DFT results

PtFe4Ni3 (C2) by PBEsol → volume 11.5 Å³/atom
Pd5Ag (C2/m), under biaxial strain of +2% in the (001) plane by r2SCAN+D3(BJ)-ATM → volume 15.5 Å³/atom
Ag5Li4 (I4/mmm) by r²SCAN → volume 17.7 Å³/atom
KAs4N3O6 (P6/mmm) by rev-vdW-DF2 → volume 16.3 Å³/atom